First-principles data

Crystal, System, Theory, Remark, Result
adsorbed SiH3(NiPr2) on amorphous HfO2 at an OH coverage of 6.7 groups per nm², "molecular adsorbate, areal density 0.84 nm⁻²", ωB97M-V//r2SCAN+rVV10, "not checked against measurements; one small patch, and a learned potential made the glass", adsorption energy (negative if bound) -1.11 eV
"surface-bound Al(N(CH3)2)I2 on Al3Sc (111), Al/Sc-terminated", -, r2SCAN+rVV10//rev-vdW-DF2, the same calculation in rev-vdW-DF2 missed its lab check, "adsorption energy E_ads (negative = bound) -2.40 eV; formation energy E_f with respect to solid aluminum and gaseous CH4, NH3, HI and H2 -2.57 eV"
"adsorbed WF6 on alpha-cristobalite SiO2(101), 4.9 single SiOH/nm²", "molecular adsorbate, areal density 0.61 nm⁻²", r2SCAN+rVV10, this method missed its lab check, adsorption energy (negative if bound) -0.38 eV
"Mo(CO)6 adsorbed on Si(100)-(2×1), with one Cl on each dimer atom", "coverage 0.85 per nm², intact", RPA+rSE@PBEsol//r2SCAN+rVV10, not checked against measurements, adsorption energy (negative if bound) -0.31 eV
atomic Cl adsorbed on bare α-Al2O3(0001), coverage 0.73 per nm², HSE06-D3//r2SCAN+rVV10, "not checked against measurements; the gap nearly closes, so it's sensitive to the cell and method", adsorption energy (negative if bound) -1.50 eV; E_ads (vs. ½ Cl2) -0.19 eV
HfCl4 on fluorinated rutile TiO2(110) (5.2 terminal F and 5.2 bridging F per nm²), "molecular adsorbate, areal density 0.87 nm⁻²", r2SCAN+rVV10, "not checked against measurements; depends on the slab's thickness; the surface is metastable, as it has a lower form", adsorption energy (negative if bound) -0.72 eV
CH2CHCCH adsorbed on Mo(110), -, RPBE//rev-vdW-DF2, the same calculation in rev-vdW-DF2 missed its lab check, adsorption energy E_ads (negative = bound) -3.61 eV; formation energy referenced to gas-phase CH4 and H2 3.51 eV
H2O on the bare iridium (111) surface, "molecular adsorbate, areal density 0.98 nm⁻²", vdW-DF2, the same calculation in r2SCAN+rVV10 missed its lab check, adsorption energy (negative if bound) -0.33 eV